First-principles data

CsTa3O6(SeO3)2 (P-3m1) | hybrid DFT (HSE06) | calculated minimum direct band gap: 4.18 eV | calculated SOC-corrected band gap: 4.10 eV | calculated Eg^dir (with SOC): 4.10 eV
InRh2Te3 (P-3m1) | DFT (r2SCAN) | In 5s projected DOS at the Fermi level (states/eV per In atom): 0.15 | In 5p projected DOS at the Fermi level (states/eV per In atom): 0.24 | Rh 4d projected DOS at the Fermi level (states/eV per Rh atom): 0.62 | Te 5s projected DOS at the Fermi level (states/eV per Te atom): 0.018 | Te 5p projected DOS at the Fermi level (states/eV per Te atom): 0.67
Sr6Pd3Pt (P21/m) | DFT (r2SCAN) | formation energy: -0.54 eV per atom
PH2F3 (Cmc21) | r2SCAN+rVV10 | P–H nearest-neighbor distance: 1.38 angstrom | P–F nearest-neighbor distance: 1.56 angstrom
RbTl2AuO2 (Pnnm) | r2SCAN+rVV10 | calculated bandgap energy: 0.73 eV
SrNi(SO4)2 (R-3) | hybrid DFT (HSE06) | magnitude of the largest Ni magnetic moment within atomic spheres: 1.76 μB
AgCuInGaTe4 (I-4) | r2SCAN+rVV10 | indium electric field gradient (Vzz): 1.69 ×10²¹ V/m² | quadrupole asymmetry parameter for indium: 0.00 | absolute value of eQV_zz/h at the indium nucleus: 31.5 MHz | In NQR frequency ν_NQR (highest line): 5.26 MHz | gallium electric field gradient (Vzz): -0.52 ×10²¹ V/m² | quadrupole asymmetry parameter for gallium: 0.00
Pd5Au5In2 (C2/m) | DFT (r2SCAN) | spectral reflectance R(λ) at 450 nm: 50 % | spectral reflectance R(λ) at 550 nm: 59 % | spectral reflectance R(λ) at 633 nm: 63 % | spectral reflectance R(λ) at 650 nm: 64 %
Sc2SnSb (Cmcm) | DFT (r2SCAN) | second-order elastic constant C11: 118 GPa | second-order elastic constant C12: 33.5 GPa | second-order elastic constant C13: 68.6 GPa | second-order elastic constant C22: 152 GPa | second-order elastic constant C23: 23.9 GPa | second-order elastic constant C33: 120 GPa
AgPuH2Br8 (P-1) | r2SCAN+rVV10 | magnetic moment per atom: 0.25 μB/atom
KSrOsO4 (I4mm) | hybrid DFT (HSE06) | calculated minimum direct band gap: 2.28 eV
Ba6P2NBr3 (C2/m) | r2SCAN+rVV10 | electron m* at 8° relative to [101]: 0.54 mₑ | electron effective mass me* along the b direction: 0.61 mₑ | electron m* at 4° relative to [10−1]: 0.66 mₑ